First-principles data

Ti5Si3 [P63/mcm], vacancy-mediated migration of Nb, replacing titanium, with a titanium-site vacancy as its partner
functional: r2SCAN
μ(Nb) in the lowest-energy state: 0 Bohr magnetons
relaxation volume Ω_rel of the lowest-energy state: -2.9 Å^3
shortest Nb-Ti distance in the lowest-energy state: 2.56 angstrom
shortest Nb-Si distance in the lowest-energy state: 2.63 angstrom